Calculated properties

amorphous Ga-Zn oxide (Ga:Zn = 5:1), O atom (bonded to 2 Ga and 1 Zn; 3.74 Å from the defect) at interstitial H (charge -1; as a hydroxyl; nearest metals Zn at 2.2 Å, Ga at 2.6 Å, Ga at 2.7 Å, Ga at 2.8 Å and Ga at 2.9 Å) by DFT-r2SCAN (remark: such values missed their lab check; a learned potential made the glass; metals trap two of the electrons; includes a lasting rearrangement of the glass) => oxygen-17 quadrupolar coupling C_Q -4.15 MHz, quadrupole asymmetry parameter η 0.83
amorphous In-Ga-Zn oxide (In:Ga:Zn = 3:1:1), O atom (bonded to 3 In; 3.29 Å from the defect) at an O vacancy holding one H (charge +1; as H on metal; the missing O was bonded to 1 In and 2 Ga; nearest metals Ga at 1.9 Å, Ga at 2.2 Å, In at 2.8 Å, In at 3.4 Å and In at 3.5 Å) by DFT-r2SCAN (remark: not checked against measurements; a learned potential made the glass; without the cell's charged background, about 0.2 eV higher per unit of positive charge; with the core hole its sign may differ) => O 1s BE shift (initial state only) vs. mean O BE of the defect-free film -0.18 eV, defect-induced initial-state shift in the O 1s binding energy of the same atom 0.02 eV
beta-gallium oxide in No. 12, vanadium on the Ga site, charge 0, spin 1, on the Ga site with 6 O at a mean 2.00 Å, about Cs symmetry, nucleus: Ga with 6 O at 1.94 to 2.08 Å, 3.11 Å from the atom with the most spin, mean of 2 alike by DFT-HSE06 (remark: the isotropic part lacks core polarization) => ⁶⁹Ga isotropic hyperfine coupling 18.2 MHz, ⁶⁹Ga anisotropic hyperfine parameter b (A∥ = a + 2b) 0.79 MHz
gas-phase protolysis MoHCp(CO)3 + HI → MoHI(CO)3 + CpH by r²SCAN-D4//ωB97X-D3(BJ) (remark: the same calculation in ωB97M-V missed its lab check on activation energies) => ΔH‡(298 K) relative to separated reactants on the singlet surface 123.9 kJ mol⁻¹
free-standing (-111) slab of monoclinic (P21/c) ZrO2 with 6 cation layers, bare, doped with 1 Sn for Zr per 44 Å² cell, dopants in the middle layers by r²SCAN+rVV10 (remark: not checked against measurements; the k-mesh can miss a band edge) => mean IE of the two faces 6.85 eV, electron affinity averaged over both surfaces 3.15 eV, calculated band-gap energy (counting any surface states) 3.70 eV
gallium nitride (GaN), Sn-vacancy pair (Sn_Ga–V_Ga), charge 0, spin 1, about Cs symmetry, nucleus: Ga with 4 N at 1.92 to 1.96 Å, 1.92 Å from the atom with the most spin, mean of 2 alike by r²SCAN on HSE06 geometries (remark: the isotropic part lacks core polarization; in a test radical the isotropic part was over 25% off the all-electron value) => ⁶⁹Ga isotropic hyperfine coupling -52.6 MHz, ⁶⁹Ga anisotropic hyperfine parameter b (A∥ = a + 2b) 0.55 MHz
gas-phase dissociation InBr3(OMe2) → InBr2(OMe2) + Br by CCSD(T)//ωB97X-D3(BJ) (remark: not checked against measurements) => energy required to break the bond at T = 0 K 3.44 eV
amorphous mixed oxide of indium, gallium and zinc in the atomic proportions 4:1:1, O atom (bonded to 3 In; 2.78 Å from the defect) at interstitial H (charge -1; as a hydroxyl; nearest metals In at 2.6 Å, In at 2.6 Å, In at 2.7 Å, Ga at 3.1 Å and In at 3.1 Å) by DFT-r2SCAN (remark: such values missed their lab check; a learned potential made the glass; metals trap two of the electrons, and in HSE06 such forms are almost never as stable as charge +1; includes a lasting rearrangement of the glass) => oxygen-17 quadrupolar coupling C_Q 4.68 MHz, quadrupole asymmetry parameter η 0.31
the aqueous cleavage of the Si-P bond of SiH2(OH)-PH2 (a cluster model of phosphorus-doped silicon) by acid hydrolysis with H3O⁺, 3 further explicit waters, etchant at 1 mol/L, direct path with no adduct by DLPNO-CCSD(T)/CBS//B3LYP-D4 plus ωB97M-V/SMD solvation (remark: this method missed its lab check; probably too high, as the hydronium must stay beside the bond) => complexation free energy at 25 °C (reactant complex minus separated reactants) 37.0 kJ mol⁻¹, ΔG(TS1) vs. separated reactants (H transfer, 25 °C) 79.4 kJ mol⁻¹, G(intermediate) − G(separated reactants) with the bond still intact at 25 °C 55.2 kJ mol⁻¹, free energy of the product complex with respect to the isolated reactants at 25 °C -33.2 kJ mol⁻¹
clean InP(110) surface, C atom (bonded to H, N and C; one of 2 alike) of intact adsorbed pyridine, coverage 0.68 per nm² by r²SCAN ΔSCF on r²SCAN+rVV10 geometries (remark: not checked against measurements; less sure, as electrons probably drifted into a level that the hole pulls down) => shift in C 1s binding energy from C bonded to H, N and C in gaseous pyridine -0.27 eV, final-state (screening) part of the C 1s shift (relative to C bonded to H, N and C in gaseous pyridine) -1.87 eV
the aqueous oxidation of the Si-Si bond of SiF3-Si(SiH3)(GeH3)2 (a cluster model of SiGe) by peracetic acid, 3 further explicit waters, etchant at 1 mol/L, multistep oxidation by ωB97M-V/C-PCM//B3LYP-D4 (remark: this method missed its lab check; the change with temperature is unreliable) => decadic logarithm of the Eyring–Polanyi rate per bond in s⁻¹ at 80 °C with etchant at 1 mol dm⁻³ 3.8
a-SiO2 (4.1 OH/nm²), band of the Si-O stretch of OH bonded to Si (mixed with the motion of the slab's own bonds; the lower in wavenumber of 2 such; one mode per cell) at the reacting site before the step O-H* + O-HfI3* → (O)2HfI2* + HI (earlier: HfI4 binds at O-H and loses I as HI), 1.5 nm² cell by DFT-PBEsol (remark: not checked against measurements; one small patch, and a learned potential made the glass) => infrared band strength per cell for out-of-plane polarisation 24 km/mol
gas-phase reaction Hf(NEt2)(OMe)3 → Hf(OMe)3 + NEt2 by a collision-limit estimate on CCSD(T)//PBE0-D3(BJ) (remark: not checked against measurements) => upper bound on log10(k∞/s⁻¹) at 200 °C -21.7, upper bound on log10(k∞/s⁻¹) at 300 °C -14.4, upper bound on log10(k∞/s⁻¹) at 400 °C -9.2
HZO (HfZrO4) in No. 7, interstitial N (N_i), net spin 0 μB at charge +1 and 1 μB at charge 0 by DD-r²SCAN => (+/0) defect level above the top of the valence band 2.41 eV, (+/0) defect level below the bottom of the conduction band 3.92 eV
reaction W(C6H6)2* + O* → W(C6H6)* + cyclo[CH(O)CHCHCHCHCH]* on W(110) by optB88-vdW//rev-vdW-DF2 (remark: the same calculation in rev-vdW-DF2 missed its lab check; only an estimate, as no saddle converged) => energy barrier measured from the isolated adsorbed reactants 1.37 eV
SiH3 adsorbed on Co/Si-terminated CoSi(100) precovered with 1.9 (Cp) per nm², 1.56 nm² cell by rev-vdW-DF2 => smallest bond length between Si of the adsorbate and Co of the surface 2.27 Å, shortest Si(adsorbate)–Si(surface) bond length 2.69 Å, smallest bond length between H of the adsorbate and Co of the surface 1.58 Å, largest Si-H bond length inside the adsorbate 1.75 Å
cubic copper (Cu) in No. 225, randomly placed Ir atoms on Cu sites, 12.0 per 100 lattice sites by DFT-PBEsol => volumetric mass density 11.2 g/cc, volume dilatation referred to a perfect lattice of as many sites (uncertain by no less than 0.5 percentage points) 4.1 %
β-phase Si3N4 (0001) surface with areal densities of 6.0 NH2/nm² and 6.0 NH/nm², band of the bend of NH bonded to two Si (one mode per cell) at the reacting site after the step N-HfCl3* + N2H4 → N-HfCl2(NHNH2)* + HCl (earlier: HfCl4 binds at N-H and loses Cl as HCl), 1.5 nm² cell by r²SCAN+rVV10 (remark: such values missed their lab check in r2SCAN+rVV10; the product may have lower forms) => ω_harm 1176 1/cm, harmonic band position after H → D exchange 997 1/cm
Cl in place of N in the a-HfO2 stack between TiN(001) electrodes, in the electrode's outer plane at interface 1, at a site bonded to 5 Ti, 8.6×10¹³ per cm² by DFT-r2SCAN (remark: one site in one model; only its sign was checked against measurements) => shift of the metal/oxide barrier for electrons (positive toward higher effective work function) -0.03 eV
elementary dissociation Al(CH3CH(CH2)CH3)2* → Al(CH3CH(CH2)CH3)* + CH3CH(CH2)CH3* on NiAl(100) terminated by Al by optB88-vdW//rev-vdW-DF2 (remark: the same calculation in rev-vdW-DF2 missed its lab check; the saddle has no imaginary mode on a rigid slab; the barrier may be too low, as DFT didn't follow the whole path) => activation barrier relative to the adsorbed reactant 0.14 eV
ZrO2:(Mg,Ta) in the polar Pca2₁ phase, on 6.25% and 12.5% of cation sites respectively, stress-free, one quasi-random Zr26Ta4Mg2O64 cell, lowest unconstrained path found for polarization reversal in 32 formula units by DFT (LDA) (remark: not checked against measurements) => activation barrier for ferroelectric switching 24.2 meV per formula unit
the reaction MoOCl4* → MoCl4* + O* on Si-terminated Mo3Si(110) precovered with 17.7 Mo per nm², 1.35 nm² cell by rev-vdW-DF2 (remark: the saddle has no imaginary mode on a rigid slab; a reactant or product has no intact minimum) => r(Mo···O) of the scissile bond in the transition structure 2.93 Å, net Bader charge of the adsorbate at the transition state -2.32 e, E_ZPE(TS) − E_ZPE(IS) -0.01 eV
MoCl5 on Si-terminated tetragonal MoSi2(112) in the presence of preadsorbed chlorine (6.5 × 10¹⁴ atoms/cm²), 1.24 nm² cell by RPBE//rev-vdW-DF2 (remark: the same calculation in rev-vdW-DF2 missed its lab check on clean surfaces; the surface itself rearranges; the layer rearranges into a higher form than its reference, and a lower one may exist; an adsorbed state may be short-lived; may include a further rebuilding of the surface; it binds differently on the clean surface) => E_ads − E_ads(clean surface), positive if weaker 2.30 eV
zinc-blende GaAs in F-43m, Ga on As's site next to Mg on Ga's site, charge +3, atom: Ga with 3 As at 2.40 to 2.49 Å and 1 Mg at 2.77 Å, 2.7 Å from the defect by PBEsol ΔSCF on r²SCAN geometries (remark: such values missed their lab check, which had only other elements; one k-point can split like atoms by about 0.3 eV; less sure, as charge may have moved towards the hole) => Ga 2p XPS chemical shift relative to the defect-free host 0.55 eV
TS for cleavage of the Ge-Si bond of the SiGe cluster model GeH3-SiH3 by acid hydrolysis with aqueous H3O⁺, 3 further explicit waters, etchant at 1 mol/L, direct path with no adduct; at this point: Ge-O forms, Ge-Si breaks and 2 H transfers by B3LYP-D4/C-PCM => d(Ge–Si) for the bond to the leaving group 2.780 Å, unsigned wavenumber of the imaginary mode 1424 1/cm, forming Ge–O bond distance 2.196 Å, angle between the incoming and leaving groups at the reaction center 166 deg
Ga dangling bond with N_3 back-bonding and an added Br, near the Si3N4/GaN interface on the polar faces, 0.6 Å into the GaN from interface 1, the Ga face, (0001), of GaN against Si3N4 by HISS (remark: one site in one model; shallow levels aren't counted; a lower structure may be missing; the passivant also bonds to other atoms; the carrier is trapped on other atoms nearby) => stable charge state q at EF = EV (GaN) 1 e, stable charge state for the Fermi level at the GaN conduction band minimum 0.00 e
cubic GaAl3P4 in No. 215, Ta on the Al site (Ta_Al), an ordered alloy by DD-RSH-CAM (remark: spin-orbit coupling matters here, and is left out; less sure for a partly filled d or f shell) => (2+/+) defect level above the top of the valence band 0.64 eV, (2+/+) defect level below the bottom of the conduction band 1.82 eV, (+/0) defect level above the top of the valence band 1.30 eV, (+/0) defect level below the bottom of the conduction band 1.16 eV
gallium phosphide (GaP), Zn-Zn pair (Zn_Ga–Zn_Ga), charge -1, spin 1/2, about C2v symmetry, nucleus: P with 2 Ga at 2.32 Å and 2 Zn at 2.39 Å, with the most spin by DFT-HSE06 (remark: probably depends on the cell's size) => ∫(ρ↑ − ρ↓) dV over the atom's Voronoi cell 0.236 electrons, Ns↑ − Ns↓ in the atom's PAW sphere 0.004 electrons, net p-electron spin within the atom's projector augmented-wave sphere 0.143 electrons, atomic d spin population ρd (PAW sphere) 0.001 electrons
amorphous mixed oxide of indium, gallium and zinc in the atomic proportions 1:3:6, O atom (of a hydroxyl; neighbours Zn at 2.02 Å (which has 4 O), Zn at 2.08 Å (4 O), In at 2.46 Å (5 O); H at 0.989 Å; 0.99 Å from the defect) at interstitial H (charge +1; as a hydroxyl; nearest metals Zn at 2.2 Å, Zn at 2.4 Å, Ga at 2.4 Å, In at 2.7 Å and Zn at 2.8 Å) by DFT-r2SCAN (remark: such values missed their lab check; a learned potential made the glass) => oxygen-17 quadrupolar coupling C_Q -3.83 MHz, quadrupole asymmetry parameter η 0.58
tetragonal zirconium silicate (ZrSiO4) in No. 141, N on the O site (N_O), charge +2, spin 1/2, about C1 symmetry, nucleus: Si with 3 O at 1.59 to 1.60 Å and 1 N at 1.83 Å, 1.83 Å from the atom with the most spin by DFT-HSE06 (remark: a lower, rearranged state exists; the isotropic part lacks core polarization) => Si-29 contact hyperfine constant 22.3 MHz, ²⁹Si anisotropic hyperfine parameter b (with A∥ = a + 2b) 0.12 MHz
gas-phase dissociative ionization e⁻ + Sc(allyl)3 → Sc(allyl)2 + allyl⁺ + 2 e⁻ by ωB97M-V//ωB97X-D3(BJ) (remark: not checked against measurements) => thermodynamic energy threshold E_thr at 0 K 10.99 eV
the reaction IrO(cod)* → IrO* + cod* on Ir(100), cod: 1,5-cyclooctadiene by rev-vdW-DF2 (remark: this method puts whole depositions too far uphill) => reaction energy E_rxn, non-interacting separate adsorbates -0.86 eV